Crystal; Space group; Functional; Result; experiment
monoclinic Rh2S2IBr; Cm, #8; r2SCAN+rVV10; "hole effective mass along b 0.80 m0; hole effective mass mh* at 4° from [100] 1.8 m0; effective mass of holes at 4° to the ab-plane normal 3.3 m0"; -
orthorhombic SrAc2H8; Immm, #71; DFT (r2SCAN); "hole effective mass along the a axis 0.33 m0; hole effective mass along the c axis 0.95 m0; hole effective mass along b 1.2 m0"; -
Ge-III; -; DFT (r2SCAN); "hole effective mass in the ab plane 0.23 m0; hole effective mass along the c axis 0.75 m0"; "Ge (Fd-3m): hole mass 0.28 m_e (298 K); Ge (phase not stated): hole mass 0.37 m_e (4 K)"
monoclinic C20H15AuN2Sn; C2/c, #15; r2SCAN+rVV10; "hole effective mass along b 2.9 m0; hole effective mass along a direction 21° from [10−1] 13 m0; hole effective mass along a direction 17° from [101] 20 m0"; -
rhombohedral LiSc2TaO6; R3, #146; DFT (r2SCAN); "hole effective mass in the ab plane 5.8 m0; hole effective mass along the c axis 6.3 m0"; -
Ca2NdBiO6; R3; DFT (r2SCAN); "hole effective mass in the ab plane 7.3 m0; hole effective mass along the c axis 6.5 m0"; -
KSrBr3; R-3; r2SCAN+rVV10; "hole effective mass in the ab plane 9.5 m0; hole effective mass along the c axis 3.7 m0"; -
6H-Ba3YRu2O9; -; DFT (r2SCAN); hole effective mass in the ab plane 3.1 m0; -
monoclinic Ti(NO3)4; P21/c, #14; r2SCAN+rVV10; "effective mass of holes at 25° to the bc-plane normal 16 m0; mh* (25° from c) 24 m0; hole effective mass along b 35 m0"; -
Ba3U4O12; C2/m; r2SCAN+U; "effective mass of holes at 3° to the ab-plane normal 14 m0; hole effective mass mh* at 3° from [100] 38 m0"; -
RbDy2CuS4; Cmcm; DFT (r2SCAN); "hole effective mass along the a axis 0.49 m0; hole effective mass along the c axis 1.6 m0; hole effective mass along b 5.1 m0"; -
KBa2LaF8; I-4m2; DFT (r2SCAN); hole effective mass in the ab plane 10 m0; -
trigonal Rb3Mg2PuCl9; P-3m1, #164; r2SCAN+rVV10; hole effective mass in the ab plane 32 m0; -
Ba6Y2Al4O15; P2/c; DFT (r2SCAN); "mh* (3° from c) 2.8 m0; effective mass of holes at 3° to the bc-plane normal 4.5 m0; hole effective mass along b 18 m0"; -
monoclinic KGd2NbO6; C2/m, #12; DFT (r2SCAN); "hole effective mass along b 1.3 m0; hole effective mass mh* at 3° from [100] 3.0 m0"; -
kermesite (Sb2OS2); -; r2SCAN+rVV10; "hole effective mass mh* at 16° from [100] 0.77 m0; effective hole mass along a direction 5 degrees from the crystallographic b axis 1.2 m0; effective mass of holes at 3° to the ab-plane normal 12 m0"; -
orthorhombic KGeON; Pca21, #29; DFT (r2SCAN); "hole effective mass along the a axis 2.9 m0; hole effective mass along the c axis 3.2 m0; hole effective mass along b 8.4 m0"; -
orthorhombic LiPtRhO4; Imma, #74; DFT (r2SCAN); "hole effective mass along the a axis 2.9 m0; hole effective mass along the c axis 5.3 m0; hole effective mass along b 7.1 m0"; -
monoclinic GaS; C2/m, #12; r2SCAN+rVV10; "hole effective mass mh* at 9° from [100] 0.41 m0; hole effective mass along b 1.9 m0; effective mass of holes at 9° to the ab-plane normal 4.2 m0"; -
tetragonal MgCdTe2; P-4m2, #115; r2SCAN+rVV10; "hole effective mass in the ab plane 0.75 m0; hole effective mass along the c axis 0.80 m0"; -
monoclinic C5H5NCl2; P21/m, #11; r2SCAN+rVV10; "hole effective mass along b 1.8 m0; hole effective mass mh* at 5° from [100] 17 m0"; -
Ra2SrSc2O6; I4/mmm; DFT (r2SCAN); hole effective mass in the ab plane 0.97 m0; -
triclinic LiClF; P-1, #2; r2SCAN+rVV10; "hole effective mass mh* at 9° from [100] 4.5 m0; effective hole mass along a direction 9 degrees from the crystallographic b axis 31 m0"; -
triclinic C17H14O7; P-1, #2; r2SCAN+rVV10; "hole effective mass mh* at 14° from [100] 1.6 m0; effective mass of holes at 18° to the ab-plane normal 5.1 m0; hole mass 4° off the (010) normal 6.6 m0"; -